First-principles data

cubic zinc selenide, interstitial B atom by r²SCAN => QTAIM charge of the B atom with the defect in the +3 charge state 0.88 e, QTAIM charge of the B atom with the defect in the +1 charge state 0.50 e, QTAIM charge of the B atom with the defect in the 0 charge state 0.24 e, QTAIM charge of the B atom with the defect in the -1 charge state 0.09 e
hafnon (hafnium silicate), interstitial B atom by r²SCAN => QTAIM charge of the B atom with the defect in the +3 charge state 2.43 e, QTAIM charge of the B atom with the defect in the +1 charge state 0.99 e, QTAIM charge of the B atom with the defect in the -1 charge state -0.37 e, QTAIM charge of the B atom with the defect in the -2 charge state -0.77 e, QTAIM charge of the B atom with the defect in the -3 charge state -1.10 e